Simulation summary

* Zr₃Fe₂Cu [P4/mmm]: r2SCAN elastic constant (C44) 22.1 GPa, elastic constant (C66) 36.7 GPa
* MnRuIrAl [F-43m], 193Ir Mössbauer spectrum: r2SCAN quadrupole splitting (Ir) 0.26 mm/s, field gradient Vzz (Ir) 1.72 ×10²¹ V/m², field gradient's asymmetry (Ir) 0.00
* TiRhIrCu [Pmmm]: r2SCAN field gradient Vzz (Ir) -13.6 ×10²¹ V/m², field gradient's asymmetry (Ir) 0.88, quadrupole coupling size (Ir) 269 MHz, highest NQR line (Ir) 151 MHz
* CoPd₃Pt₄ [I4/mmm]: r2SCAN mean Bader charge (Co) 0.76 e, mean Bader charge (Pd) 0.08 e, mean Bader charge (Pt) -0.25 e